crystal & case & theory & Wiberg bond index of the Si–O bond to the leaving group & central Si atomic charge (IAO) [e] & IAO-derived partial atomic charge on the O being displaced [e] & E(HOMO) [eV] & LUMO eigenvalue (state may have diffuse character) [eV] \\
\hline
solute SiF₃-OPO(OH)₂ in liquid H2O & before the bond indicated by the dash is attacked & ωB97M-V/SMD//B3LYP-D4 & 0.73 & 2.18 & -0.98 & -11.696 & 0.515 \\